| Crystal | Symmetry | Theory | Remark | Energy of mixing from Zr3GeO8 and Ti3GeO8 in the Pmmm structure [meV/atom] |
|---|---|---|---|---|
| orthorhombic TiZr2GeO8 | No. 47 | GGA-PBEsol | doubtful: the cell and its end members may not have kept one structure | 44.59 |